Compound; Space group; Functional; net magnetization [μ_B/atom]
Ta6Fe5Rh; Immm; r²SCAN; 0.54